{"compound": "chlorine substituting for oxygen in amorphous indium gallium zinc oxide (In:Ga:Zn = 3:1:1)", "system": "O site, d(O–In) = 2.10, 2.18, 2.23, 2.40 Å in the pristine structure", "method": "DFT-r2SCAN", "remark": "a learned potential made the glass; not checked against measurements; one site in one model; includes a lasting rearrangement of the glass", "energy change on filling the oxygen vacancy from ½Cl2 (charge +2 before and +1 after, Fermi level at the conduction band edge, negative if favourable) [eV]": -2.48}